Simulation summary

InGa2As2Sb (I-4m2), (100) surface, 10.5 Å film
functional: PBEsol
ionisation energy: 4.62 eV